Calculated properties

At the HSE06 hybrid DFT level, free-standing monolayer 2H-WSe₂ with Cl replacing Se next to a vacancy of Se in the opposite Se plane (remark: not checked against measurements) shows an association energy for neutral defects (isolated defects minus complex) of 0.74 eV.
According to HSE06 hybrid DFT, free-standing monolayer 2H-MoS₂ with F replacing S next to a vacancy of S in the opposite S plane (remark: not checked against measurements) has an association energy for neutral defects (isolated defects minus complex) of 0.31 eV.